Simulation summary

Ag1 Li1 S1 (100) (Cmcm, #63), 9.0 Å thick film by HSE06@PBE (remark: doubtful: the step to a band edge, which was taken from another method's bands, may not hold here) → calculated bandgap 2.98 eV
Hf1 O8 Ti2 Zr1 (Pm, #6) by HSEsol → calculated bandgap 5.06 eV